{"compound": "BiSbSSe2", "space_group": "P2/m, #10", "method": "LDA", "ΔH_mix relative to Bi2SSe2 (R-3m) and Sb2SSe2 (R-3m) [meV atom⁻¹]": 1.796, "Voigt–Reuss–Hill shear modulus [GPa]": 28.17, "Young's modulus E in the Hill approximation [GPa]": 70.08, "Voigt-Reuss-Hill Poisson ratio ν_VRH": 0.244}